First-principles data

Calculations on MoCl5 adsorbed on a full inhibitor layer of acetylacetone (enol) (bound by Hacac + OH* → C5H7O2* + H2O; 2.5 per nm²), less one molecule per cell, on disordered RuO2 layer on Ru(0001), with 3.8 OH per nm² (a model of ruthenium's native oxide) (1.57 nm² cell) with r2SCAN+rVV10 (remark: one patch of a glass that a learned potential made) yield a nearest-neighbour distance from the molecule's Cl to surface H of 1.99 Å, a nearest-neighbour distance from the molecule's Mo to surface O of 1.77 Å, a height of the precursor Mo atom above the topmost heavy atom of the undisturbed layer of -1.8 Å and a net Bader charge on the adsorbed molecule of -0.38 e.

With r2SCAN+rVV10, we obtain for MoCl5 adsorbed on a full inhibitor layer of (dimethylamino)dimethyl(3,3,3-trifluoropropyl)silane (bound by SiMe2(C2H4CF3)(NMe2) + H* → SiC5H10F3* + C2H7N; 1.8 per nm²), less one molecule per cell, on amorphous Al2O3 film surface with an areal OH density of 7.2/nm² (slab cell with a surface area of 1.11 nm²) (remark: one patch of a glass that a learned potential made; the slab has a lower form) a nearest-neighbour distance from the molecule's Cl to surface H of 2.30 Å, a nearest-neighbour distance from the molecule's Mo to surface O of 2.06 Å, a height of the precursor Mo atom above the topmost heavy atom of the undisturbed layer of -1.5 Å and a net Bader charge on the adsorbed molecule of -0.21 e.